DFT results

rev-vdW-DF2 predicts that the reaction RuO(acac)* → RuO* + acac* on Ru(10-11) (acac: acetylacetonate) (remark: this method missed its lab check; DFT didn't follow the whole path) has an activation barrier from the adsorbed reactant of 1.09 eV.
RPBE//rev-vdW-DF2 predicts that the reaction Al(N(CH3)2)(CH3)* → Al(CH3)* + N(CH3)2* on Mo(321) has an activation barrier from the adsorbed reactant of 0.05 eV.